DFT results

LAK gives Te5Tl2 [I4/m, #87] a hole effective mass (harmonic mean over directions) of 0.391 m_0. PBE gives a two-dimensional structure of cadmium(II) bromide (CdBr2) an electron band mass of 0.38 m_0.